Calculated properties

At the HSE level, a Cd substitutional on Ga next to a P vacancy in gallium phosphide (GaP) (charge +1, spin 1/2, about Cs symmetry, nucleus: P with 4 Ga at 2.36 to 2.37 Å, 5.8 Å from the atom with the most spin, mean of 2 alike) (remark: this charge is never the stable one; the isotropic part lacks core polarization) shows an isotropic hfcc a(³¹P) of 14.4 MHz and an anisotropic part of the ³¹P hyperfine tensor, (A∥ − a_iso)/2 of 1.57 MHz.